First-principles data

Al3NiRu2 (#164) ((0001) in-plane biaxial strain of +1.5%) was studied in rSCAN, where its average DOS within approximately ±0.2 eV of the Fermi level equals 0.225 states/eV per atom.